DFT results

orthorhombic La₃Au₈In₃ (Immm, orthorhombic) | DFT-r2SCAN | average Bader volume per La atom: 22.3 Å3 | average Bader volume per Au atom: 24.1 Å3 | average Bader volume per In atom: 20.4 Å3
monoclinic Sr₂UMoO₆ (P2₁/c, monoclinic) | r2SCAN+U | average Bader volume per Sr atom: 16.6 Å3 | average Bader volume per U atom: 15.0 Å3 | average Bader volume per Mo atom: 12.4 Å3 | average Bader volume per O atom: 13.9 Å3